DFT results

1. ordered Hf0.5Zr0.5O2 (#7), aluminum–scandium complex (Al(Hf)–Sc(Hf)), ferroelectric orthorhombic phase with alternating (001) planes of Hf and Zr, q = -1, S = 1/2, near-C1 symmetry: PBEsol on HSE06 geometries (remark: this charge is never the stable one) N↑ − N↓ summed over all Al atoms -0.01 electrons, N↑ − N↓ summed over all Hf atoms 0.00 electrons, N↑ − N↓ summed over all O atoms 1.02 electrons, N↑ − N↓ summed over all Sc atoms 0.00 electrons, N↑ − N↓ summed over all Zr atoms -0.01 electrons
2. α-alumina (#167), calcium–copper complex (Ca(Al)–Cu(i)), charge state -1, total spin 1/2, approximate point group C3: PBEsol on HSE06 geometries (remark: this charge is never the stable one) N↑ − N↓ summed over all Al atoms 0.31 electrons, N↑ − N↓ summed over all Ca atoms 0.00 electrons, N↑ − N↓ summed over all Cu atoms 0.19 electrons, N↑ − N↓ summed over all O atoms 0.49 electrons
3. wurtzite aluminum nitride, carbon–zirconium complex (C(N)–Zr(Al)), net charge -1, electron spin 1/2, roughly Cs local symmetry: r2SCAN on HSE06 geometries N↑ − N↓ summed over all Al atoms 0.27 electrons, N↑ − N↓ summed over all C atoms 0.02 electrons, N↑ − N↓ summed over all N atoms 0.25 electrons, N↑ − N↓ summed over all Zr atoms 0.45 electrons
4. silicon-I, aluminum–selenium complex (Al(Si)–Se(Si)), charge state 0, total spin 1/2, approximate point group C3v: PBEsol on HSE06 geometries (remark: probably depends on the cell's size) N↑ − N↓ summed over all Al atoms 0.02 electrons, N↑ − N↓ summed over all Se atoms 0.04 electrons, N↑ − N↓ summed over all Si atoms 0.94 electrons
5. hafnium oxide (HfO2) (#29), aluminum–nitrogen complex (Al(Hf)–N(O)), net charge +1, electron spin 1/2, host O site with 3 bonds to Hf averaging 2.10 Å, symmetry close to C1: DD-PBE0 on HSE06 geometries (remark: the electron may be partly the host's own) N↑ − N↓ summed over all Al atoms 0.00 electrons, N↑ − N↓ summed over all Hf atoms 0.01 electrons, N↑ − N↓ summed over all N atoms 0.81 electrons, N↑ − N↓ summed over all O atoms 0.19 electrons
6. 4H-silicon carbide, aluminum–silicon complex (Al(Si)–Si(C)), 4H, Q = 0, total spin S = 1/2, k-site C and k-site Si, approximate C_3v site symmetry: PBEsol on HSE06 geometries N↑ − N↓ summed over all Al atoms 0.11 electrons, N↑ − N↓ summed over all C atoms 0.38 electrons, N↑ − N↓ summed over all Si atoms 0.51 electrons
7. β-silicon nitride (#176), aluminum–magnesium complex (Al(Si)–Mg(Si)), charge state 0, total spin 1/2, approximate point group C1: DD-PBE0 on HSE06 geometries N↑ − N↓ summed over all Al atoms 0.00 electrons, N↑ − N↓ summed over all Mg atoms 0.00 electrons, N↑ − N↓ summed over all N atoms 1.01 electrons, N↑ − N↓ summed over all Si atoms -0.01 electrons
8. c-indium oxide, aluminum–molybdenum complex (Al(In)–Mo(In)), charge +1, spin 1, on the In site with 6 O at a mean 2.18 Å and the In site with 6 O at a mean 2.19 Å, about C1 symmetry: DD-PBE0 on HSE06 geometries N↑ − N↓ summed over all Al atoms 0.01 electrons, N↑ − N↓ summed over all In atoms 0.06 electrons, N↑ − N↓ summed over all Mo atoms 1.63 electrons, N↑ − N↓ summed over all O atoms 0.31 electrons
9. wurtzite gallium nitride, aluminum–manganese complex (Al(Ga)–Mn(Ga)), charge state +1, total spin 3/2, approximate point group C1: HSE06 N↑ − N↓ summed over all Al atoms 0.01 electrons, N↑ − N↓ summed over all Ga atoms 0.09 electrons, N↑ − N↓ summed over all Mn atoms 3.12 electrons, N↑ − N↓ summed over all N atoms -0.23 electrons
10. anatase titanium dioxide (#141), aluminum–hydrogen complex (Al(Ti)–H(i)), net charge +1, electron spin 1/2, roughly Cs local symmetry: HSE06 (remark: a lower, rearranged state exists) N↑ − N↓ summed over all Al atoms -0.01 electrons, N↑ − N↓ summed over all H atoms 0.00 electrons, N↑ − N↓ summed over all O atoms 1.05 electrons, N↑ − N↓ summed over all Ti atoms -0.04 electrons
11. beta-Ga2O3 (C2/m), Al on Ga's site next to Zn on Ga's site, charge +1, spin 1, on the Ga site with 4 O at a mean 1.84 Å and the Ga site with 6 O at a mean 2.00 Å, about C1 symmetry: r2SCAN on HSE06 geometries N↑ − N↓ summed over all Al atoms -0.01 electrons, N↑ − N↓ summed over all Ga atoms -0.04 electrons, N↑ − N↓ summed over all O atoms 2.03 electrons, N↑ − N↓ summed over all Zn atoms 0.02 electrons